First-principles data

InGaZnO4 (P2/m), Ga on Zn's site next to interstitial O, Ga and Zn ordered in rows, charge 0, spin 1/2, about C1 symmetry, nucleus: Zn with 6 O at 2.00 to 2.29 Å, 2.29 Å from the atom with the most spin / PBEsol on HSE06 geometries (remark: this charge is never the stable one; the isotropic part lacks core polarization) / isotropic hyperfine coupling constant of ⁶⁷Zn: -6.00 MHz / ⁶⁷Zn anisotropic hyperfine constant b (A∥ = a + 2b): 3.15 MHz